C substituting for Si at the coincidence interface of C54 TiSi2(001) with two sheets of graphene, substituting for Si 1.5 Å from the interface plane, one solute atom per 0.59 nm², matched at 1:4 surface cells, rotated by 0.1°, graphene strained by -2.8% and -3.4%, with a the shortest axis and c the longest
functional: r²SCAN+rVV10
remark: not checked against measurements; an idealized interface, with no sites tried inside the graphene; the solute relaxes over 1 Å off that site
segregation energy from its most stable form, off the lattice sites beside an empty Si site, in bulk TiSi2 (negative if bound): -1.32 eV